DFT results

When the Na2Se (110)/Ca3AsN (100) interface is calculated with r2SCAN+rVV10, the work of separation per unit area is 0.788 J/m², the d_min (film–substrate) is 2.45 Å and the interfacial dipole is -0.226 eV.

When the ScS (100)/Ru (10-11) interface is calculated with r2SCAN+rVV10, the work of separation per unit area is 2.66 J/m², the d_min (film–substrate) is 2.45 Å and the contact potential difference is -2.28 eV.